Calculated properties

Within r²SCAN+rVV10, RuCp2 adsorbed on bare Si0.5Ge0.5(100), with buckled dimers (p(2×2)) (molecular adsorbate, areal density 0.82 nm⁻²) (remark: partly dissociated, with a bond stretched by over 18%; one random arrangement of the alloy) is found to have a length of the shortest adsorbate-to-surface Ru-Si bond of 2.50 Å, a length of the shortest adsorbate-to-surface C-Ge bond of 2.02 Å, a maximum adsorption-induced Ru–C bond length change of 0.962 Å and a largest-magnitude change in C-C bond length on adsorption (signed) of 0.151 Å.